We ran HISS on interstitial H in amorphous In-Zn oxide (In:Zn = 1:2) (156-atom sample no. 1, Fermi level at the conduction band minimum, against ½H2) (remark: a learned potential made the glass; not checked against measurements) and found that its E_f at the most stable site (q = +1) is -0.70 eV and its most-stable-site formation energy (charge -1, only hydridic H counted at -1) is 0.60 eV.